Calculated properties

We ran HSE06@PBE on a (100) slab of rutile GeO₂ (film thickness 11.1 Å) and found that its ionization potential (IP) is 9.73 eV.
When a (010) slab of orthorhombic ZnVO₃ (No. 63) (film thickness 10.2 Å) is calculated with GGA-PBEsol, the ionization potential (IP) is 5.05 eV.
When the (100) surface of Ba2InO3F (P4/nmm) (10.4 Å film) is calculated with sX-LDA, the ionization potential (IP) is 4.90 eV.
We ran GGA-PBEsol on a (100) slab of tetragonal RbSrCl₂Br (No. 127) (film thickness 3.8 Å) and found that its ionization potential (IP) is 6.13 eV.